Calculations on Mg4CuSe5 [I4/mmm] with PW91 yield a density of electronic states g(E) within roughly 0.2 eV on either side of the Fermi level of 0.318 states/eV per atom.